DFT results

HSE predicts that a (100) film of InAl2P2As (about 8 Å thick (on the ordered crystal's own axes), with Sb for the outermost As) has a calculated bandgap energy of 1.3 eV.

GGA-PBEsol predicts that Ga8AsN7 (space group Fm-3m) (remark: doubtful: the cell and its end members may not have kept one structure) has an enthalpy of mixing ΔH_mix from the Fm-3m end members GaN and GaAs of 270.8 meV atom⁻¹.

GGA-PBEsol gives the (100) surface of Co5Pd2 (space group C2/m) (8.4 Å film) a γ_surf of 2.4 J/m².

optB88-vdW gives a neutral Zr vacancy in ZrS2I2 (space group C2/m) (30-atom cell) (remark: doubtful) a calculated widest band gap in the vicinity of the Fermi level of 0.666 eV.

GGA-PBEsol gives the (110) surface plane of YRhPdIn (space group F-43m) (thickness t = 9.4 Å) a γ_surf of 1.1 J/m².

HSE gives K3ScH5F (space group P1) an atomic volume of 18 Å3/atom.

GGA-PBEsol gives the (110) surface of CoNi5Cu4 (space group P4/mmm) (7.0 Å film) a density of states within about 0.2 eV of the Fermi energy of 1.312 states/eV per atom, a spin polarization ratio near the Fermi energy of -58.68 % and a highest spin moment of any atom of 1.927 Bohr magnetons.

optB86b-vdW gives the (001) surface of HfB (space group Cmcm) (11.2 Å film) (remark: doubtful: it includes the strain energy of another functional's geometry) a γ_surf of 3.0 J/m².

GGA-PBEsol gives a 2D slab of ordered InSe0.75S0.25 (remark: doubtful) an E_vac − E_CBM of 4.4 eV.

HSE predicts that BaCaCdAsBi (space group Cmc21) has a calculated smallest direct gap of 0.813 eV.

GGA-PBEsol gives a La atom occupying a Ca lattice site in BaCaMg (space group C2/m) (on 1 of 12 sublattice sites) an energy of substitution of 0.5 eV.

HSE gives a (110)-oriented film of EuIn4 (approximately 9 Å thick, with Mg on the outermost In sites) a spin polarization ratio near the Fermi energy of 5.12 % and a highest spin moment of any atom of 7.027 Bohr magnetons.

r²SCAN gives the (110) surface plane of Ba3Mg2Zn (space group P4/mmm) (thickness t = 11.6 Å) an electron work function of 2.4 eV.

GGA-PBEsol predicts that Co5PdCu2O2 (space group I4/mmm) has an atomic volume of 11 Å3/atom.

r²SCAN predicts that the (010) surface plane of HfTi2N2 (space group Immm) (thickness t = 4.1 Å) has a γ_surf of 2.0 J/m².

SevenNet-0 (machine-learned potential) gives TiTaW (space group P3m1) a formation energy of -0.2 eV atom⁻¹.